DFT results

According to optB88-vdW//rev-vdW-DF2, Cp adsorbed on Si-terminated CoSi2(111) precovered with 2.0 Co(Cp) per nm² (1.49 nm² of surface per periodic cell) (remark: the same calculation in rev-vdW-DF2 missed its lab check on clean surfaces; the clean surface's cell may differ in width) has a coverage-induced change in adsorption energy from the clean surface (positive if weaker) of 0.10 eV.
At the r2SCAN+rVV10//rev-vdW-DF2 level, chd adsorbed on Ru(0001) precovered with 1.9 C6H6 per nm² (1.59 nm² cell, chd: 1,3-cyclohexadiene) (remark: the same calculation in rev-vdW-DF2 missed its lab check on clean surfaces; the clean surface's cell may differ in width) shows a coverage-induced change in adsorption energy from the clean surface (positive if weaker) of 0.85 eV.